the gas-phase dissociative electron attachment e⁻ + CH2NH2 → NH2 + CH2⁻, parent molecule: aminomethyl radical / ωB97M-V//ωB97X-D3(BJ) (remark: not checked against measurements) / thermodynamic energy threshold E_thr at 0 K: 3.75 eV
the gas-phase dissociative ionization e⁻ + YMeCl2 → YMeCl⁺ + Cl + 2 e⁻ / B2GP-PLYP-D3(BJ)//ωB97X-D3(BJ) (remark: not checked against measurements) / thermodynamic energy threshold E_thr at 0 K: 11.47 eV
electron-attachment-induced OH loss from gas-phase Sc(OH)₂ giving Sc(OH)⁻ / PBE0-D3(BJ)//ωB97X-D3(BJ) (remark: not checked against measurements) / thermodynamic energy threshold E_thr at 0 K: 4.56 eV
the gas-phase ion-pair formation e⁻ + GeH(OH) → GeH⁺ + OH⁻ + e⁻ / PBE0-D3(BJ)//ωB97X-D3(BJ) (remark: not checked against measurements) / thermodynamic energy threshold E_thr at 0 K: 10.42 eV
dissociative electron attachment to gas-phase ScF₂ yielding ScF⁻ + F / r2SCAN-D4//ωB97X-D3(BJ) (remark: not checked against measurements) / thermodynamic energy threshold E_thr at 0 K: 5.81 eV
dissociative electron attachment to gas-phase FeBr₂ yielding FeBr⁻ + Br / PBE0-D3(BJ)//ωB97X-D3(BJ) (remark: not checked against measurements) / thermodynamic energy threshold E_thr at 0 K: 2.47 eV
electron-attachment-induced NH₂ loss from gas-phase ZrF₃(NH₂) giving ZrF₃⁻ / PBE0-D3(BJ)//ωB97X-D3(BJ) (remark: not checked against measurements) / thermodynamic energy threshold E_thr at 0 K: 3.35 eV
gas-phase dissociative ionization e⁻ + MoO2(acac)2 → MoO2(acac) + acac⁺ (rearranged) + 2 e⁻, acac: acetylacetonato / r2SCAN-D4//ωB97X-D3(BJ) (remark: not checked against measurements) / thermodynamic energy threshold E_thr at 0 K: 11.75 eV
electron-impact fragmentation of SiFClI₂ gas into the cation SiFClI⁺ and the atomic anion I⁻ / B2GP-PLYP-D3(BJ)//ωB97X-D3(BJ) (remark: not checked against measurements) / thermodynamic energy threshold E_thr at 0 K: 7.94 eV
AlH⁺ + O + 2e⁻ channel in electron ionization of gaseous Al(O)H / r2SCAN-D4//ωB97X-D3(BJ) (remark: not checked against measurements) / thermodynamic energy threshold E_thr at 0 K: 13.43 eV
dissociative attachment process e + NbOBr → O⁻ + NbBr in the gas phase / B2GP-PLYP-D3(BJ)//ωB97X-D3(BJ) (remark: not checked against measurements) / thermodynamic energy threshold E_thr at 0 K: 6.34 eV
gas-phase dissociative ionization e⁻ + SbEtCl2 → SbCl2 + C2H5⁺ + 2 e⁻ / ωB97M-V//ωB97X-D3(BJ) (remark: not checked against measurements) / thermodynamic energy threshold E_thr at 0 K: 10.39 eV
the gas-phase dissociative ionization e⁻ + GeMeF3 → GeF3⁺ + CH3 + 2 e⁻ / PBE0-D3(BJ)//ωB97X-D3(BJ) (remark: not checked against measurements) / thermodynamic energy threshold E_thr at 0 K: 13.73 eV
the gas-phase dissociative ionization e⁻ + BH2(SMe) → BH2 + SMe⁺ + 2 e⁻ / ωB97M-V//ωB97X-D3(BJ) (remark: not checked against measurements) / thermodynamic energy threshold E_thr at 0 K: 14.01 eV
dissociative ionization of gaseous HSO₂ into S(O)H + O⁺ + 2 e⁻ by electron impact / r2SCAN-D4//ωB97X-D3(BJ) (remark: not checked against measurements) / thermodynamic energy threshold E_thr at 0 K: 17.71 eV
gas-phase dissociative ionization e⁻ + MgCl(NMe2) → Mg(NMe2)⁺ + Cl + 2 e⁻ / PBE0-D3(BJ)//ωB97X-D3(BJ) (remark: not checked against measurements; a ground state's spin is unsure) / thermodynamic energy threshold E_thr at 0 K: 11.46 eV
the gas-phase dissociative electron attachment e⁻ + CF3Cl → CF2Cl⁻ + F / r2SCAN-D4//ωB97X-D3(BJ) (remark: not checked against measurements) / thermodynamic energy threshold E_thr at 0 K: 3.21 eV
dissociative ionization of gaseous C₂H₅Br into CH₂BrCH₂ + H⁺ + 2 e⁻ by electron impact, parent molecule: bromoethane / CCSD(T)//ωB97X-D3(BJ) / thermodynamic energy threshold E_thr at 0 K: 17.83 eV
dissociative ionization of gaseous GaCl(NH₂) into Ga(NH₂) + Cl⁺ + 2 e⁻ by electron impact / r2SCAN-D4//ωB97X-D3(BJ) (remark: not checked against measurements) / thermodynamic energy threshold E_thr at 0 K: 15.67 eV
gas-phase dissociative electron attachment e⁻ + Ti(OiPr) → Ti⁻ + OiPr / PBE0-D3(BJ)//ωB97X-D3(BJ) (remark: not checked against measurements; a ground state's spin is unsure) / thermodynamic energy threshold E_thr at 0 K: 3.82 eV
gas-phase dissociative electron attachment e⁻ + tBuNH2 → NHtBu⁻ + H, parent molecule: tert-butylamine / r2SCAN-D4//ωB97X-D3(BJ) (remark: not checked against measurements) / thermodynamic energy threshold E_thr at 0 K: 3.41 eV
gas-phase dissociative ionization e⁻ + Ir(Me-amd)(cod) → Ir(cod)⁺ + Me-amd + 2 e⁻, Me-amd: N,N'-dimethylacetamidinato, cod: 1,5-cyclooctadiene / PBE0-D3(BJ)//ωB97X-D3(BJ) (remark: not checked against measurements) / thermodynamic energy threshold E_thr at 0 K: 10.52 eV
the gas-phase ion-pair formation e⁻ + TaF5(SMe2) → TaF5⁻ + Me2S⁺ + e⁻ / r2SCAN-D4//ωB97X-D3(BJ) (remark: not checked against measurements) / thermodynamic energy threshold E_thr at 0 K: 8.34 eV
the gas-phase dissociative ionization e⁻ + Si3Cl8 → SiCl3SiCl2SiCl2⁺ (rearranged) + Cl + 2 e⁻, parent molecule: octachlorotrisilane / PBE0-D3(BJ)//ωB97X-D3(BJ) (remark: not checked against measurements) / thermodynamic energy threshold E_thr at 0 K: 11.43 eV
electron-impact polar dissociation of YO gas to O⁻ + Y⁺ / CCSD(T)//ωB97X-D3(BJ) (remark: not checked against measurements; a ground state's spin is unsure) / thermodynamic energy threshold E_thr at 0 K: 11.87 eV
gas-phase ion-pair formation e⁻ + Si(iPr)F2 → Si(iPr)F⁺ + F⁻ + e⁻ / r2SCAN-D4//ωB97X-D3(BJ) (remark: not checked against measurements) / thermodynamic energy threshold E_thr at 0 K: 10.18 eV
the gas-phase dissociative ionization e⁻ + SnBrI → SnI⁺ + Br + 2 e⁻ / PBE0-D3(BJ)//ωB97X-D3(BJ) (remark: not checked against measurements) / thermodynamic energy threshold E_thr at 0 K: 10.32 eV
gas-phase dissociative ionization e⁻ + BCl2(NHMe) → BCl2 + NHMe⁺ (rearranged) + 2 e⁻ / r2SCAN-D4//ωB97X-D3(BJ) (remark: not checked against measurements) / thermodynamic energy threshold E_thr at 0 K: 11.42 eV
electron-impact fragmentation of LaCl₃ gas into the cation LaCl₂⁺ and the atomic anion Cl⁻ / r2SCAN-D4//ωB97X-D3(BJ) (remark: not checked against measurements) / thermodynamic energy threshold E_thr at 0 K: 7.62 eV
gas-phase dissociative electron attachment e⁻ + SiMe2(OSiMe3)2 → CH3Si(O)(CH3)OSi(CH3)3⁻ + SiMe3, parent molecule: octamethyltrisiloxane / PBE0-D3(BJ)//ωB97X-D3(BJ) (remark: not checked against measurements) / thermodynamic energy threshold E_thr at 0 K: 2.56 eV
the gas-phase dissociative ionization e⁻ + BMe2(OiPr) → BMe2 + OiPr⁺ (rearranged) + 2 e⁻ / B2GP-PLYP-D3(BJ)//ωB97X-D3(BJ) (remark: not checked against measurements) / thermodynamic energy threshold E_thr at 0 K: 11.48 eV
gas-phase electron-impact dissociative ionization AsCl₂(NCO) + e⁻ → NCO⁺ + AsCl₂ + 2e⁻ / ωB97M-V//ωB97X-D3(BJ) (remark: not checked against measurements) / thermodynamic energy threshold E_thr at 0 K: 14.89 eV